First-principles data

According to AM05, CuMoTi (P4/nmm, tetragonal) ((100)-plane biaxial strain: -1.5%) has a density of states within about 0.2 eV of the Fermi energy of 0.533 states/eV per atom.
According to MS-B86bl, PdTa (P4/nmm, tetragonal) (-1.6% [100] uniaxial strain) has a volume per atom of 16.2 Å^3/atom.